At the SevenNet-l3i5 (machine-learned potential) level, LiZn2GaS4 in I-42m shows an elastic stiffness constant C44 of 35.50 GPa, a Poisson's ratio (Voigt–Reuss–Hill average) of 0.307, an aggregate compressional wave velocity VP of 5.093 km s⁻¹, a S-wave velocity of the polycrystalline material of 2.688 km s⁻¹ and a ΘD (elastic) of 328.4 K.